At the r²SCAN+D3(BJ)-ATM level, LaCuOTe (lanthanum copper oxytelluride) (P4/nmm) shows a lowest optical phonon at the zone centre (negative if imaginary) of 21.43 cm⁻¹, a mean electronic relative permittivity of 8.048 and a long-wavelength refractive index (mean over directions) of 2.837. At the DFT (PBEsol) level, InPO4 (indium orthophosphate) (I4_1/amd) shows an elastic constant C13 of 126.6 GPa, an elastic constant C33 of 396.7 GPa, an elastic constant C44 of 69.69 GPa, a Poisson's ratio (Hill average) of 0.318, a longitudinal speed of sound in a polycrystal of 6.667 km/s and a transverse speed of sound in a polycrystal of 3.441 km/s.